When a neutral Ni-on-Hf antisite in HfPdNi2Ge2 (space group P4mm) (24-atom cell) is calculated with DFT-PBEsol, the density of states within about 0.4 eV of the Fermi level is 0.717 states/eV per atom. We ran DFT-PBE on Zr₆PtGa₂ (space group #189) and found that its density of states within about 0.4 eV of the Fermi level is 1.024 states/eV per atom. When Ta₃TiC₄ (space group #47) is calculated with DFT-PBE (remark: doubtful), the density of states within about 0.4 eV of the Fermi level is 0.330 states/eV per atom. When gallium replacing silicon in α-ThSi2-type LaSi₂ (space group #141) (1 in 20) is calculated with DFT-r2SCAN, the density of states within about 0.4 eV of the Fermi level is 0.428 states/eV per atom. When a neutral hafnium vacancy defect in Hf₂CSn MAX phase (32-atom cell) is calculated with PW91 (remark: doubtful), the density of states within about 0.4 eV of the Fermi level is 0.310 states/eV per atom. When gallium replacing nickel in NiRuCuAl (space group #216) (1 in 8) is calculated with DFT-PBE (remark: doubtful), the density of states within about 0.4 eV of the Fermi level is 0.941 states/eV per atom and the spin polarisation near the Fermi level is -23.80 %. We ran r2SCAN+SOC on As substituting for Si in TiGeSi (space group F222) (1 in 12) and found that its density of states within about 0.4 eV of the Fermi level is 0.328 states/eV per atom. When antimony replacing tantalum in TaVS₄ (space group #187) (1 in 4) is calculated with rev-vdW-DF2, the density of states within about 0.4 eV of the Fermi level is 0.502 states/eV per atom, the spin polarisation near the Fermi level is -17.74 %, the net spin moment of the cell is 3.243 μB and the largest spin moment on one atom is 0.774 μB. When a neutral zinc vacancy defect in LiZn₃ (space group #194) (24-atom cell) is calculated with DFT-PBE (remark: doubtful), the density of states within about 0.4 eV of the Fermi level is 0.267 states/eV per atom. When Hf₄TiN₅ (space group #139) is calculated with DFT-r2SCAN, the density of states within about 0.4 eV of the Fermi level is 0.332 states/eV per atom. We ran DFT-r2SCAN on a neutral S interstitial in Pt2SSe3 (space group P-3m1) (36-atom cell) and found that its density of states within about 0.4 eV of the Fermi level is 0.197 states/eV per atom. When LiLaIn₃Ga₃ (space group #115) is calculated with DFT-PBEsol, the density of states within about 0.4 eV of the Fermi level is 0.442 states/eV per atom and the energy of mixing from LiLaIn6 and LiLaGa6 in the P4/mmm structure is 17.71 meV/atom.